Calculated properties

Q: What does rev-vdW-DF2 give for the band of the antisymmetric C-H stretch of CH3 bonded to N (the higher in wavenumber of 2 such; 5 modes per cell) at the reacting site after the step O-H* + HfCp(NMe2)3 → O-Hf(NMe2)3* + CpH on α-cristobalite SiO2(101) surface with 4.9 single silanol groups per nm² (cell area 1.6 nm²) (remark: the product may have lower forms)?
A: The average bond length for the stretching mode is 1.103 Å.

Q: What does PBEsol give for the band of the Si-H stretch of SiH bonded to three Si (one mode per cell) at the reacting site before the step N-H* + Hf(NEtMe)4 → N-Hf(NEtMe)3* + HNEtMe on Si(100)-(2×1) surface made up of H–Si–Si–NH2 dimers with all NH2 groups on one side of the row (cell area 1.2 nm²)?
A: The average bond length for the stretching mode is 1.512 Å.

Task: estimate the rev-vdW-DF2 result for the band of the C-H stretch of CH bonded to two C and Pt (3 modes per cell) at the reacting site after the step Pt(MeCp)Me3 → C9H15Pt* + H* (Pt(MeCp)Me3 dissociates at a C-H bond of the ring's methyl) on iridium(111) carrying a quarter monolayer of oxygen in fcc hollows, (2×2) (cell area 1.0 nm²) (remark: the product may have lower forms).
Answer: average bond length for the stretching mode 1.090 Å

Task: estimate the r2SCAN+rVV10 result for the band of the Hf-F stretch of F bonded to Hf and Mo (mixed with the symmetric Mo-F stretch of F bonded to Hf and Mo; the highest in wavenumber of 3 such; one mode per cell) at the reacting site after the step MoF6 → MoF5* + F* on adsorbate-free (-111) face of monoclinic-phase HfO2 (cell area 1.3 nm²) (remark: other bonds also changed, which the equation doesn't show; the product may have lower forms).
Answer: average bond length for the stretching mode 2.107 Å, longitudinal Cartesian force constant between the bonded atoms 6.0 eV/Å² and contrib. of named motion to band 30 %